First-principles data

Task: estimate the HSE06 on r2SCAN geometries result for a Zn atom (with a share of the trapped electrons; neighbours O at 1.97, 2.13 and 2.17 Å; nearest metal In at 2.63 Å; 1.83 Å from the defect) at an O vacancy holding one H (charge -1; as H on metal; the missing O was bonded to 2 In, 1 Ga and 1 Zn; nearest metals Zn at 1.8 Å, In at 1.8 Å, Ga at 1.9 Å, In at 2.7 Å and Ga at 3.3 Å) in amorphous InGaZnO4 (cooled at 270 K/ps) (remark: such values missed their lab check; a learned potential made the glass; it may ionize in a larger cell; metals trap two of the electrons, and in HSE06 such forms are almost never as stable as charge +1; includes a lasting rearrangement of the glass).
Answer: ⁶⁷Zn C_Q -17.2 MHz and quadrupole asymmetry parameter η 0.46

Task: estimate the scalar-relativistic MP2 result for a pair of neutral Ba and Os atoms in vacuum (lowest electronic state found, relative to the separate atoms) (remark: not checked against measurements; lacks spin-orbit coupling, which matters here; far from CCSD(T), as second order isn't enough).
Answer: interaction potential at an internuclear distance of 1.8 Å 3.105 eV and interaction potential at an internuclear distance of 2 Å -1.427 eV

Q: What does optB88-vdW//r2SCAN+rVV10 give for bis(2,4-dimethylpentadienyl)ruthenium adsorbed on pristine Ru(0001) (1.01 nm² cell) (remark: not checked against measurements; crowded by its periodic images; the adsorbed molecule has a nearly broken bond)?
A: The adsorption energy of the intact molecule, negative when bound is -2.71 eV.

Q: What does r2SCAN ΔSCF on HSE06 geometries give for an O atom (bonded to 3 Al at 1.73 to 1.89 Å; 2.9 Å from the defect's centre; 3.2 Å into the amorphous Al2O3 from the interface) at an O vacancy with added N (charge -1; 5.3 Å into the amorphous Al2O3 from the interface) in a stack of amorphous In₃GaZn₂O₈ with an amorphous Al₂O₃ overlayer (remark: atoms' shifts narrowly missed their lab check; one small model of the interface; includes this model's interface dipole)?
A: The core-level shift (CLS) of O 1s from its mean binding energy inside the pristine (defect-free) amorphous In₃GaZn₂O₈ is 0.23 eV.

Q: What does HSE06 on r2SCAN geometries give for an O atom (bonded to 1 In and 2 Ga; 3.88 Å from the defect) at interstitial H (charge +1; as a hydroxyl; nearest metals Ga at 2.4 Å, In at 2.7 Å, Ga at 3.0 Å, Ga at 3.0 Å and In at 3.1 Å) in amorphous In-Ga-O with In:Ga = 1:1 (remark: such values missed their lab check; a learned potential made the glass)?
A: The ¹⁷O C_Q is 5.27 MHz.

Task: estimate the HSE06 result for the hydrogen interstitial complexed with nitrogen incorporated on the oxygen sublattice in rutile stannic oxide (charge +1, spin 1/2, about Cs symmetry, nucleus: Sn with 5 O at 2.03 to 2.07 Å and 1 N at 2.13 Å, 2.13 Å from the atom with the most spin) (remark: a lower, rearranged state exists; the isotropic part lacks core polarization).
Answer: smallest-magnitude ¹¹⁹Sn A-tensor principal component 256 MHz, A(¹¹⁹Sn) principal value (middle in magnitude) 258 MHz and tin-119 hyperfine tensor eigenvalue with the largest absolute value 283 MHz

Task: estimate the ωB97M-V/SMD//B3LYP-D4 with no outer waters and a literature proton hydration energy result for the aqueous half-reaction [Fe(OH)2(H2O)4]⁺ + e⁻ ⇌ [Fe(OH)2(H2O)3] + H2O (remark: this method missed its lab check; the method's mean absolute error on like measurements is 0.49 V).
Answer: standard reduction potential vs. SHE 0.50 V

Task: estimate the HSE06 on r2SCAN geometries result for an O atom (neighbours Ga at 1.81 Å (which has 3 O), Zn at 1.99 Å (5 O), In at 2.12 Å (5 O); 2.75 Å from the defect) at an O vacancy holding two H (charge 0; as two H on metals; the missing O was bonded to 1 Ga and 2 Zn; nearest metals Zn at 1.8 Å, Zn at 1.9 Å, Ga at 2.4 Å, Zn at 3.3 Å and Ga at 3.3 Å) in amorphous InGaZnO_x (In/Ga/Zn molar ratio 1/1/4) (remark: such values missed their lab check; a learned potential made the glass).
Answer: ¹⁷O C_Q -3.33 MHz and quadrupole asymmetry parameter η 0.85